First-principles data

rev-vdW-DF2 run on C4HfSi2Ti (P3m1, No. 156) finished: hole effective mass m_h* harmonically averaged over directions = 1.905 m_0